Formula & Space group & System & Functional & Remark & Result \\
\hline
TiSb2 & I4/mcm & p-type transport & r2SCAN + spin-orbit coupling & The undoped crystal's own electrons and holes change the coefficient by 10 μV/K or more up to 10²¹ per cm³ at 300 K, up to 10²¹ at 600 K and up to 10²¹ at 900 K, and the second set's often at heavier doping and lower temperature too. Those values, of which some even have their sign reversed, hang on the overlap, and on giving electrons and holes the same relaxation time. HSE06 gives these bands no gap & thermoelectric power at 900 K and a carrier density of 1e+18 cm⁻³ -14 μV/K; thermoelectric power at 900 K and a carrier density of 1e+19 cm⁻³ -13 μV/K; thermoelectric power at 900 K and a carrier density of 1e+20 cm⁻³ -8 μV/K; thermoelectric power at 900 K and a carrier density of 1e+21 cm⁻³ 52 μV/K \\
Sr2Zn2O2TeSe & P3m1 & p-type transport & HSE06 + spin-orbit coupling & - & thermoelectric power at 900 K and a carrier density of 1e+18 cm⁻³ 520 μV/K; thermoelectric power at 900 K and a carrier density of 1e+19 cm⁻³ 322 μV/K; thermoelectric power at 900 K and a carrier density of 1e+20 cm⁻³ 132 μV/K \\
Zr2TiPd4As4 & Pm & p-type transport & HSE06 + spin-orbit coupling & - & thermoelectric power at 900 K and a carrier density of 1e+18 cm⁻³ -2 μV/K; thermoelectric power at 900 K and a carrier density of 1e+19 cm⁻³ -2 μV/K; thermoelectric power at 900 K and a carrier density of 1e+20 cm⁻³ 1 μV/K; thermoelectric power at 900 K and a carrier density of 1e+21 cm⁻³ 28 μV/K \\
Na2Pt(OH)6 & P-3 & conduction-band electrons & HSE06 + spin-orbit coupling & - & thermoelectric power at 900 K and a carrier density of 1e+18 cm⁻³ -784 μV/K; thermoelectric power at 900 K and a carrier density of 1e+19 cm⁻³ -586 μV/K; thermoelectric power at 900 K and a carrier density of 1e+20 cm⁻³ -388 μV/K; thermoelectric power at 900 K and a carrier density of 1e+21 cm⁻³ -196 μV/K \\
SnNb3S6 & P63/mcm & electrons & r2SCAN + spin-orbit coupling & The undoped crystal's own electrons and holes change the coefficient by 10 μV/K or more up to 10²¹ per cm³ at 300 K, up to 10²¹ at 600 K and up to 10²¹ at 900 K, and the second set's often at heavier doping and lower temperature too. Those values, of which some even have their sign reversed, hang on the overlap, and on giving electrons and holes the same relaxation time. r2SCAN can close a real gap. HSE06 gives these bands no gap & thermoelectric power at 900 K and a carrier density of 1e+18 cm⁻³ 40 μV/K; thermoelectric power at 900 K and a carrier density of 1e+19 cm⁻³ 40 μV/K; thermoelectric power at 900 K and a carrier density of 1e+20 cm⁻³ 40 μV/K; thermoelectric power at 900 K and a carrier density of 1e+21 cm⁻³ 47 μV/K \\
BaVO2(PO4) & P21/c & electrons & r2SCAN + spin-orbit coupling & The electrons are so heavy that they may hop rather than move in bands, which the calculation assumes & thermoelectric power at 900 K and a carrier density of 1e+18 cm⁻³ -782 μV/K; thermoelectric power at 900 K and a carrier density of 1e+19 cm⁻³ -584 μV/K; thermoelectric power at 900 K and a carrier density of 1e+20 cm⁻³ -385 μV/K; thermoelectric power at 900 K and a carrier density of 1e+21 cm⁻³ -181 μV/K \\
Ag2BeGeO4 & I-4 & p-type transport & r2SCAN + spin-orbit coupling & The undoped crystal's own electrons and holes change the coefficient by 10 μV/K or more up to 10¹⁹ per cm³ at 900 K, and the second set's often at heavier doping and lower temperature too. Those values, of which some even have their sign reversed, hang on the gap, and on giving electrons and holes the same relaxation time. r2SCAN usually makes a gap too narrow. HSE06 gives these bands a gap of 2.16 eV & thermoelectric power at 900 K and a carrier density of 1e+18 cm⁻³ -308 μV/K; thermoelectric power at 900 K and a carrier density of 1e+19 cm⁻³ 592 μV/K; thermoelectric power at 900 K and a carrier density of 1e+20 cm⁻³ 478 μV/K; thermoelectric power at 900 K and a carrier density of 1e+21 cm⁻³ 280 μV/K \\
LiSrBS3 & Pnma & p-type transport & HSE06 + spin-orbit coupling & - & thermoelectric power at 900 K and a carrier density of 1e+18 cm⁻³ 778 μV/K; thermoelectric power at 900 K and a carrier density of 1e+19 cm⁻³ 580 μV/K; thermoelectric power at 900 K and a carrier density of 1e+20 cm⁻³ 382 μV/K; thermoelectric power at 900 K and a carrier density of 1e+21 cm⁻³ 182 μV/K \\
ordered Ge0.5Si0.5S2 & I-4 & conduction-band electrons & r2SCAN + spin-orbit coupling & - & thermoelectric power at 900 K and a carrier density of 1e+18 cm⁻³ -661 μV/K; thermoelectric power at 900 K and a carrier density of 1e+19 cm⁻³ -463 μV/K; thermoelectric power at 900 K and a carrier density of 1e+20 cm⁻³ -271 μV/K; thermoelectric power at 900 K and a carrier density of 1e+21 cm⁻³ -118 μV/K \\
CoSbP & P21/c & conduction-band electrons & r2SCAN + spin-orbit coupling & The undoped crystal's own electrons and holes change the coefficient by 10 μV/K or more up to 10¹⁸ per cm³ at 300 K, up to 10²⁰ at 600 K and up to 10²⁰ at 900 K, and the second set's often at heavier doping and lower temperature too. Those values, of which some even have their sign reversed, hang on the gap, and on giving electrons and holes the same relaxation time. r2SCAN usually makes a gap too narrow. HSE06 gives these bands a gap of 0.28 eV & thermoelectric power at 900 K and a carrier density of 1e+18 cm⁻³ 58 μV/K; thermoelectric power at 900 K and a carrier density of 1e+19 cm⁻³ 38 μV/K; thermoelectric power at 900 K and a carrier density of 1e+20 cm⁻³ -146 μV/K; thermoelectric power at 900 K and a carrier density of 1e+21 cm⁻³ -189 μV/K \\
GaTiSbO6 & P42nm & p-type transport & HSE06 + spin-orbit coupling & - & thermoelectric power at 900 K and a carrier density of 1e+18 cm⁻³ 690 μV/K; thermoelectric power at 900 K and a carrier density of 1e+19 cm⁻³ 492 μV/K; thermoelectric power at 900 K and a carrier density of 1e+20 cm⁻³ 297 μV/K; thermoelectric power at 900 K and a carrier density of 1e+21 cm⁻³ 126 μV/K \\
wurtzite ZnS & P63mc & p-type transport & HSE06 + spin-orbit coupling & - & thermoelectric power at 900 K and a carrier density of 1e+20 cm⁻³ 330 μV/K \\
SiSe2 & I4/mcm & conduction-band electrons & HSE06 + spin-orbit coupling & - & thermoelectric power at 900 K and a carrier density of 1e+18 cm⁻³ -608 μV/K; thermoelectric power at 900 K and a carrier density of 1e+19 cm⁻³ -412 μV/K; thermoelectric power at 900 K and a carrier density of 1e+20 cm⁻³ -237 μV/K; thermoelectric power at 900 K and a carrier density of 1e+21 cm⁻³ -126 μV/K \\
brannerite-type ZnV2O6 & C2/m & electrons & r2SCAN + spin-orbit coupling & - & thermoelectric power at 900 K and a carrier density of 1e+18 cm⁻³ -892 μV/K; thermoelectric power at 900 K and a carrier density of 1e+19 cm⁻³ -694 μV/K; thermoelectric power at 900 K and a carrier density of 1e+20 cm⁻³ -495 μV/K; thermoelectric power at 900 K and a carrier density of 1e+21 cm⁻³ -297 μV/K \\
ScInTe3 & Cmc21 & p-type transport & HSE06 + spin-orbit coupling & - & thermoelectric power at 900 K and a carrier density of 1e+18 cm⁻³ 407 μV/K; thermoelectric power at 900 K and a carrier density of 1e+19 cm⁻³ 358 μV/K; thermoelectric power at 900 K and a carrier density of 1e+20 cm⁻³ 187 μV/K \\
gamma-SeO2 & Pmc21 & holes & r2SCAN + spin-orbit coupling & - & thermoelectric power at 900 K and a carrier density of 1e+18 cm⁻³ 846 μV/K; thermoelectric power at 900 K and a carrier density of 1e+19 cm⁻³ 648 μV/K; thermoelectric power at 900 K and a carrier density of 1e+20 cm⁻³ 450 μV/K; thermoelectric power at 900 K and a carrier density of 1e+21 cm⁻³ 257 μV/K \\
CuPSe & Pnma & p-type transport & r2SCAN + spin-orbit coupling & The undoped crystal's own electrons and holes change the coefficient by 10 μV/K or more up to 10²¹ per cm³ at 300 K, up to 10²¹ at 600 K and up to 10²¹ at 900 K, and the second set's often at heavier doping and lower temperature too. Those values, of which some even have their sign reversed, hang on the overlap, and on giving electrons and holes the same relaxation time. r2SCAN can close a real gap & thermoelectric power at 900 K and a carrier density of 1e+18 cm⁻³ -19 μV/K; thermoelectric power at 900 K and a carrier density of 1e+19 cm⁻³ -19 μV/K; thermoelectric power at 900 K and a carrier density of 1e+20 cm⁻³ -15 μV/K; thermoelectric power at 900 K and a carrier density of 1e+21 cm⁻³ 28 μV/K \\
Y2Se3 & Fddd & p-type transport & HSE06 + spin-orbit coupling & - & thermoelectric power at 900 K and a carrier density of 1e+18 cm⁻³ 633 μV/K; thermoelectric power at 900 K and a carrier density of 1e+19 cm⁻³ 435 μV/K; thermoelectric power at 900 K and a carrier density of 1e+20 cm⁻³ 242 μV/K; thermoelectric power at 900 K and a carrier density of 1e+21 cm⁻³ 85 μV/K \\
SrIr2B2 & Fddd & p-type transport & HSE06 + spin-orbit coupling & - & thermoelectric power at 900 K and a carrier density of 1e+18 cm⁻³ 24 μV/K; thermoelectric power at 900 K and a carrier density of 1e+19 cm⁻³ 24 μV/K; thermoelectric power at 900 K and a carrier density of 1e+20 cm⁻³ 26 μV/K; thermoelectric power at 900 K and a carrier density of 1e+21 cm⁻³ 40 μV/K \\
C12H18BaN8O10 & C2 & conduction-band electrons & HSE06 + spin-orbit coupling & The electrons are so heavy that they may hop rather than move in bands, which the calculation assumes & thermoelectric power at 900 K and a carrier density of 1e+18 cm⁻³ -774 μV/K; thermoelectric power at 900 K and a carrier density of 1e+19 cm⁻³ -576 μV/K; thermoelectric power at 900 K and a carrier density of 1e+20 cm⁻³ -376 μV/K; thermoelectric power at 900 K and a carrier density of 1e+21 cm⁻³ -172 μV/K \\
YbB6 & Pm-3m & holes & r2SCAN + spin-orbit coupling & The undoped crystal's own electrons and holes change the coefficient by 10 μV/K or more up to 10²¹ per cm³ at 300 K, up to 10²¹ at 600 K and up to 10²¹ at 900 K, and the second set's often at heavier doping and lower temperature too. Those values, of which some even have their sign reversed, hang on the gap, and on giving electrons and holes the same relaxation time. r2SCAN usually makes a gap too narrow; The holes are so heavy that they may hop rather than move in bands, which the calculation assumes & thermoelectric power at 900 K and a carrier density of 1e+18 cm⁻³ -91 μV/K; thermoelectric power at 900 K and a carrier density of 1e+19 cm⁻³ -91 μV/K; thermoelectric power at 900 K and a carrier density of 1e+20 cm⁻³ -92 μV/K; thermoelectric power at 900 K and a carrier density of 1e+21 cm⁻³ -98 μV/K \\
WSiO5 & C2/c & conduction-band electrons & r2SCAN + spin-orbit coupling & - & thermoelectric power at 900 K and a carrier density of 1e+18 cm⁻³ -775 μV/K; thermoelectric power at 900 K and a carrier density of 1e+19 cm⁻³ -577 μV/K; thermoelectric power at 900 K and a carrier density of 1e+20 cm⁻³ -379 μV/K; thermoelectric power at 900 K and a carrier density of 1e+21 cm⁻³ -187 μV/K \\
YP3O9 & Cc & p-type transport & HSE06 + spin-orbit coupling & The holes are so heavy that they may hop rather than move in bands, which the calculation assumes & thermoelectric power at 900 K and a carrier density of 1e+18 cm⁻³ 806 μV/K; thermoelectric power at 900 K and a carrier density of 1e+19 cm⁻³ 608 μV/K; thermoelectric power at 900 K and a carrier density of 1e+20 cm⁻³ 409 μV/K; thermoelectric power at 900 K and a carrier density of 1e+21 cm⁻³ 208 μV/K \\
K3AlO3 & C2/m & conduction-band electrons & HSE06 + spin-orbit coupling & - & thermoelectric power at 900 K and a carrier density of 1e+18 cm⁻³ -535 μV/K; thermoelectric power at 900 K and a carrier density of 1e+19 cm⁻³ -338 μV/K; thermoelectric power at 900 K and a carrier density of 1e+20 cm⁻³ -156 μV/K \\
zinc blende CdO & - & conduction-band electrons & HSE06 + spin-orbit coupling & - & thermoelectric power at 900 K and a carrier density of 1e+18 cm⁻³ -401 μV/K; thermoelectric power at 900 K and a carrier density of 1e+19 cm⁻³ -219 μV/K; thermoelectric power at 900 K and a carrier density of 1e+20 cm⁻³ -82 μV/K \\
LaGaO3 & I4/mcm & p-type transport & HSE06 + spin-orbit coupling & - & thermoelectric power at 900 K and a carrier density of 1e+18 cm⁻³ 870 μV/K; thermoelectric power at 900 K and a carrier density of 1e+19 cm⁻³ 672 μV/K; thermoelectric power at 900 K and a carrier density of 1e+20 cm⁻³ 475 μV/K; thermoelectric power at 900 K and a carrier density of 1e+21 cm⁻³ 286 μV/K \\
ordered CuAlTe1.5S0.5 & C2 & p-type transport & r2SCAN + spin-orbit coupling & - & thermoelectric power at 900 K and a carrier density of 1e+18 cm⁻³ 665 μV/K; thermoelectric power at 900 K and a carrier density of 1e+19 cm⁻³ 468 μV/K; thermoelectric power at 900 K and a carrier density of 1e+20 cm⁻³ 285 μV/K; thermoelectric power at 900 K and a carrier density of 1e+21 cm⁻³ 148 μV/K \\
SrTa4O11 & P6322 & conduction-band electrons & HSE06 + spin-orbit coupling & - & thermoelectric power at 900 K and a carrier density of 1e+18 cm⁻³ -759 μV/K; thermoelectric power at 900 K and a carrier density of 1e+19 cm⁻³ -561 μV/K; thermoelectric power at 900 K and a carrier density of 1e+20 cm⁻³ -363 μV/K; thermoelectric power at 900 K and a carrier density of 1e+21 cm⁻³ -174 μV/K \\
Y6Ge3S14 & P3 & p-type transport & HSE06 + spin-orbit coupling & The holes are so heavy that they may hop rather than move in bands, which the calculation assumes & thermoelectric power at 900 K and a carrier density of 1e+18 cm⁻³ 743 μV/K; thermoelectric power at 900 K and a carrier density of 1e+19 cm⁻³ 544 μV/K; thermoelectric power at 900 K and a carrier density of 1e+20 cm⁻³ 344 μV/K; thermoelectric power at 900 K and a carrier density of 1e+21 cm⁻³ 127 μV/K \\
CaZnAsF & P4/nmm & electrons & HSE06 + spin-orbit coupling & - & thermoelectric power at 900 K and a carrier density of 1e+18 cm⁻³ -616 μV/K; thermoelectric power at 900 K and a carrier density of 1e+19 cm⁻³ -421 μV/K; thermoelectric power at 900 K and a carrier density of 1e+20 cm⁻³ -239 μV/K; thermoelectric power at 900 K and a carrier density of 1e+21 cm⁻³ -95 μV/K \\
BaAgBiSe3 & P21/m & p-type transport & r2SCAN + spin-orbit coupling & The undoped crystal's own electrons and holes change the coefficient by 10 μV/K or more up to 10¹⁸ per cm³ at 600 K and up to 10¹⁹ at 900 K, and the second set's often at heavier doping and lower temperature too. Those values, of which some even have their sign reversed, hang on the gap, and on giving electrons and holes the same relaxation time. r2SCAN usually makes a gap too narrow. HSE06 gives these bands a gap of 1.00 eV & thermoelectric power at 900 K and a carrier density of 1e+18 cm⁻³ -199 μV/K; thermoelectric power at 900 K and a carrier density of 1e+19 cm⁻³ 206 μV/K; thermoelectric power at 900 K and a carrier density of 1e+20 cm⁻³ 279 μV/K; thermoelectric power at 900 K and a carrier density of 1e+21 cm⁻³ 88 μV/K \\
CsLiBr2 & P4/nmm & holes & r2SCAN + spin-orbit coupling & - & thermoelectric power at 900 K and a carrier density of 1e+18 cm⁻³ 752 μV/K; thermoelectric power at 900 K and a carrier density of 1e+19 cm⁻³ 554 μV/K; thermoelectric power at 900 K and a carrier density of 1e+20 cm⁻³ 356 μV/K; thermoelectric power at 900 K and a carrier density of 1e+21 cm⁻³ 160 μV/K \\